DFT results

Formula, System, Functional, Remark, Reactive adsorption energy from the gas (negative if exothermic) [eV]
"HNMe2 adsorbed on hydroxylated anatase TiO2(001), with 4.7 terminal OH per nm²", "coverage 0.78 per nm², reacted: C2H8N (with H from the surface, unbound)", RPBE-D3//r2SCAN+rVV10, not checked against measurements; the real surface's reconstruction is left out; other products may be lower, -1.36